Calculated properties

orthorhombic V2RuGe [#40] by DFT (r2SCAN) → formation enthalpy -0.4 eV atom⁻¹
Cu2HgSiSeS3 [Cm], (001) surface by DFT (r2SCAN) (remark: may be polar) → surface energy 0.9 J m⁻²